Computed values

PBEsol run on tetragonal WSi2 in I4/mmm, (110) surface, 6.8 Å film finished: near-Fermi-level density of states (DOS, window half-width ≈ 0.2 eV) = 0.697 states/eV per atom
PBEsol run on ZrSnSe4 in P2/m, sheet, 1 layer finished: work function Φ = 5.78 eV
PET-OMAD-S (machine-learned potential) run on Y3AlO6 in Cm, monoclinic finished: atomic volume = 13.9 Å³ per atom
r2SCAN run on arsenopyrite-type RuSbTe(001) slab in P21/c, monoclinic, 9.1 Å thin film (remark: doubtful: it includes the strain energy of another functional's geometry) finished: surface energy = 0.94 J/m^2
PBEsol run on PtNiGeSi in P21, monoclinic finished: near-Fermi-level density of states (DOS, window half-width ≈ 0.2 eV) = 0.413 states/eV per atom
HSE06@PBE run on SnSeS, thin (110)-oriented layer, slab thickness ca. 8 Å, Miller indices {100} referred to the underlying cubic lattice finished: computed E_gap = 1.48 eV
PET-MAD-S 1.6 (machine-learned potential) run on TiMoN2(10-10) slab in P-3m1, trigonal, 9.8 Å thin film finished: surface energy = 1.92 J/m^2
PBEsol run on Cu2Al3, thin (0001)-oriented layer, approximately 10 Å thick, with Ir on the outermost Al sites finished: near-Fermi-level density of states (DOS, window half-width ≈ 0.2 eV) = 0.585 states/eV per atom
PBEsol run on CSi3(11-20) slab in R3m, rhombohedral, 3.4 Å thin film finished: ionisation energy = 4.98 eV
PET-MAD-S 1.6+D3(BJ) (machine-learned potential) run on RbSb2S4 in P-1 (remark: doubtful: it relaxed to a cell whose proportions differ from the given one's by over 8%) finished: atomic volume = 26.8 Å³ per atom
PBE run on Pt2Mo-type VNi2(010) slab in Immm, orthorhombic, 8.8 Å thin film finished: near-Fermi-level density of states (DOS, window half-width ≈ 0.2 eV) = 1.259 states/eV per atom
PBEsol run on NiSb2 in Pnnm, (010) surface, 15.7 Å film finished: surface energy = 0.98 J/m^2
PBEsol run on Ta3NbSe16I2 in F222, orthorhombic finished: E_mix (ref. Ta2Se8I and Nb2Se8I, both I422) = -0.836 meV atom⁻¹
LDA run on lithium thiogallate(100) slab in Pmn21, orthorhombic, 13.3 Å thin film finished: computed E_gap = 2.19 eV; vs experiment: bulk LiGaS2 (Pna21): band gap 4.15 eV
PBE run on corundum-type indium sulfide(0001) slab, 11.7 Å thin film finished: electron affinity χ = 5.84 eV
optB86b-vdW run on tin monoxide in Pmn21, orthorhombic finished: computed lowest direct band-gap energy E_dir = 1.895 eV; vs experiment: SnO (P4/nmm): smallest direct gap 2.27 eV
PBEsol run on NaLaZr2O6 in Imm2, orthorhombic, neutral La vacancy (V_La), periodic cell with 40 atoms finished: net magnetic moment of the simulation cell (spin only) = 3 μB, highest spin magnetic moment among all atomic sites = 0.223 μB
r2SCAN run on HfTaNbC3 in I4mm, tetragonal, Ti substituting for Nb (Ti_Nb), 1 out of 5 finished: near-Fermi-level density of states (DOS, window half-width ≈ 0.4 eV) = 0.288 states/eV per atom
r2SCAN run on ordered Hf0.5Zr0.5O2 in I41/a, tetragonal finished: unit-cell edge length a = 5.066 angstrom, lattice constant c = 10.40 angstrom
PBEsol run on orthorhombic copper diselenide, S substituting for Se (S_Se), with 12.5% sulfur finished: near-Fermi-level density of states (DOS, window half-width ≈ 0.4 eV) = 0.495 states/eV per atom
LDA run on Ga2AlAs3(010) slab in Imm2, orthorhombic, 18.1 Å thin film finished: computed lowest direct band-gap energy E_dir = 1.067 eV
PBE+D3(BJ) run on In2GaP3(100) slab in I-4m2, tetragonal, 4.1 Å thin film (remark: doubtful: it includes the strain energy of another functional's geometry) finished: surface energy = 0.70 J/m^2
PBEsol run on MnFe2Pd3Ni6 in Pm, monoclinic finished: near-Fermi-level density of states (DOS, window half-width ≈ 0.4 eV) = 0.778 states/eV per atom, degree of spin polarisation around EF = -40.59 %, highest spin magnetic moment among all atomic sites = 3.439 μB
PBE run on MoAl12 in Im-3, cubic, neutral interstitial H atom (H_i), in the molybdenum-rich limit, using a cell of 26 atoms (remark: doubtful: it includes the strain energy of another functional's geometry) finished: defect formation energy = 0.52 eV
SevenNet-l3i5+D3(BJ) (machine-learned potential) run on ordered Sn0.2Si0.8C in I-4, tetragonal, neutral Si vacancy (V_Si), 30-atom cell, μi = μi(pure element) finished: defect formation energy = 7.17 eV
PBEsol run on ordered MoGe0.5Si1.5(010) slab in Amm2, orthorhombic, 6.8 Å thin film finished: surface energy = 2.28 J/m^2
SevenNet-0 (machine-learned potential) run on HgZn5Te6 in Cm finished: G_VRH = 14.36 GPa, VRH-averaged elastic modulus E = 38.61 GPa, Voigt-Reuss-Hill Poisson ratio ν_VRH = 0.344, longitudinal sound velocity vl (polycrystalline) = 3.218 km s⁻¹, polycrystalline transverse sound velocity = 1.567 km s⁻¹, Debye temperature ΘD from the average sound velocity = 167.6 K
PBE run on diamond cubic silicon(001) slab in Fd-3m, cubic, 17.8 Å layer with hydrogen surface passivation finished: electron affinity χ = 3.95 eV
RPBE run on gallium niobate(010) slab in Cmmm, orthorhombic, 6.7 Å thin film finished: ionisation energy = 7.00 eV
PBE run on Li2AgAl in F-43m, (110) surface, 8.8 Å film finished: work function Φ = 3.90 eV
LDA run on CoNiSi4 in R-3m, rhombohedral, As substituting for Si (As_Si) (10-fold site), with 6.25% arsenic finished: unit-cell edge length a = 3.769 angstrom, lattice constant c = 18.49 angstrom, mean dopant–neighbour distance over the 10 closest atoms = 2.547 angstrom, ΔV/V (per-atom volumes) = 1.487 %
PBEsol run on ScYO3 in R32, rhombohedral finished: C44 = 73.05 GPa, Voigt-Reuss-Hill Poisson ratio ν_VRH = 0.310, longitudinal sound velocity vl (polycrystalline) = 7.431 km s⁻¹, polycrystalline transverse sound velocity = 3.902 km s⁻¹, Debye temperature ΘD from the average sound velocity = 554.7 K